Calculated properties

compound  space group  system  functional  mean atomic volume [Å3/atom]
In2AlN2As  P3m1  -2% biaxial strain in the (0001) plane  PET-OMat-S (machine-learned potential)  17.6
cubic CaHfPb2O6  No. 216  -  MACE-MPA-0 (machine-learned potential)  14.7
MoRuIrO6  P-3m1  at 2 GPa  MACE-MPA-0 (machine-learned potential)  10.1
tetragonal ordered Pd2AgMg0.5Zn0.5  No. 123  -  optB86b-vdW  15.3
rhombohedral BaZnGe2O6  No. 148  -  WC  14.4
tetragonal Ti2MnRh2NiGa2  No. 115  -  PBEsol  13.0
Ti8Ni3Ag  P4/mmm  -  PBEsol  14.8
monoclinic ordered TaMo0.5W0.5SiC3  No. 8  -  r²SCAN+D3(BJ)-ATM  12.3